When CdZnSn2O6 (R3) (R3 order with 77% unlike pairs) is calculated with GGA-PBE, the energy relative to the R3 order with 46% unlike pairs is 25.93 meV/atom.

We ran SevenNet-0 (machine-learned potential) on Li2NbSbO6 (R3) (R3 order with 100% unlike pairs) and found that its energy relative to the R3 order with 46% unlike pairs is -33.03 meV/atom.

When rhombohedral LuGa2AlO6 (#146) (R3 order with 100% unlike pairs) is calculated with PBE+D3 (remark: doubtful: it includes the strain energy of another functional's geometry), the energy relative to the R3 order with 46% unlike pairs is 1.287 meV/atom.

We ran SCAN on Li2NbBiO6 (R3) (R3 order with 23% unlike pairs) (remark: doubtful: it includes the strain energy of another functional's geometry) and found that its energy relative to the R3 order with 46% unlike pairs is 89.21 meV/atom.

When rhombohedral ordered ScIn0.5Al0.5O3 (#146) (R3 order with 100% unlike pairs) is calculated with rSCAN (remark: doubtful: it includes the strain energy of another functional's geometry), the energy relative to the R3 order with 46% unlike pairs is 7.154 meV/atom.